Calculated properties

r²SCAN predicts that TiAg₂Pt intermetallic (P4/mmm) has a density of states within about 0.2 eV of the Fermi level of 0.694 states/eV per atom, a mean Fermi velocity of 4.021 10⁵ m/s, a spin polarisation near the Fermi level of 38.27 % and a largest spin moment on one atom of 0.904 μB.
optB88-vdW predicts that Ti₄W₅ intermetallic (P-3m1) (under biaxial strain of +2% in the (10-10) plane) has a density of states within about 0.2 eV of the Fermi level of 1.347 states/eV per atom.
r²SCAN predicts that gold (Im-3m) has a density of states within about 0.2 eV of the Fermi level of 0.270 states/eV per atom and a mean Fermi velocity of 14.65 10⁵ m/s.
DFT-LDA predicts that Hf2C (P-3m1) has a density of states within about 0.2 eV of the Fermi level of 0.682 states/eV per atom and a mean Fermi velocity of 3.292 10⁵ m/s.
GGA-PBEsol predicts that Ti5MoRu4 (P4/mmm) has a density of states within about 0.2 eV of the Fermi level of 0.545 states/eV per atom.
GGA-PBEsol predicts that BaYCrNiO₅ (P4mm) has a density of states within about 0.2 eV of the Fermi level of 0.469 states/eV per atom, a spin polarisation near the Fermi level of 72.77 % and a largest spin moment on one atom of 2.259 μB.
GGA-PBEsol predicts that tin selenide (Sn₃Se₄) (C2/m) ((001) biaxial strain, ε∥ = -3%, ε⊥ = 0) has a density of states within about 0.2 eV of the Fermi level of 0.345 states/eV per atom, an energy relative to the unstrained cell of 16.36 meV/atom and a mean in-plane stress, positive in tension of -3.383 GPa.
GGA-PBEsol predicts that Au₅Zn₃ intermetallic (P4/mmm) (at 20 GPa) has a density of states within about 0.2 eV of the Fermi level of 0.222 states/eV per atom.
GGA-PBEsol gives barium calcium manganese antimonide (BaCaMn₄Sb₄) (Pm) a density of states within about 0.2 eV of the Fermi level of 0.815 states/eV per atom, a spin polarisation near the Fermi level of -18.86 % and a largest spin moment on one atom of 2.749 μB.
HSE12s predicts that lanthanum tin nitride (La₃SnN₂) (I4/mmm) (at 1 GPa) has a density of states within about 0.2 eV of the Fermi level of 0.368 states/eV per atom.
BEEF-vdW predicts that magnesium copper palladium germanide (Mg₄CuPdGe₂) (P-6m2) (uniaxial strain ∥ [1-100]: +2%) has a density of states within about 0.2 eV of the Fermi level of 0.369 states/eV per atom, an energy relative to the unstrained cell of 1.137 meV/atom and a uniaxial stress, positive in tension of 0.958 GPa.
r²SCAN predicts that Ag₆Cu intermetallic (C2/m) (+5.4% shear deformation between [100] and [010]) (remark: doubtful) has a density of states within about 0.2 eV of the Fermi level of 0.243 states/eV per atom.